First-principles data

formula, symmetry, case, theory, remark, result
Na2AsPS4, P1, -1% uniaxial strain along [001], optB86b-vdW, -, volume per atom 22.5 Å³/atom
ZrMnPt, P4/nmm, -, PET-OMat-S (machine-learned potential), not the ground state, bulk modulus B0 108 GPa
Ga3Al, Pm-3m, -, r²SCAN, doubtful, average Fermi velocity 12.32 10⁵ m/s
Mo2CuAl, P4/mmm, -, r²SCAN, -, ρλ figure of merit for basal-plane transport 8.293 10⁻¹⁶ Ω m²; ρλ figure of merit for c-axis transport 13.29 10⁻¹⁶ Ω m²